Calculated properties

r²SCAN gives Pa$_{3}$Ge (Pm-3m) a shear modulus of 59 GPa and a Young's modulus E of 152 GPa.